With LDA, we obtain for C2HgN2Se2 (space group #12) (at a pressure of 0.5 GPa) a calculated smallest direct gap of 1.818 eV.
With DD-RSH-CAM, we obtain for VYO4 (space group #141) (+2% equibiaxial strain in (100)) a calculated smallest direct gap of 6.047 eV. Measurements on unstrained VYO4 (I41/amd) find a band gap of 3.5 eV.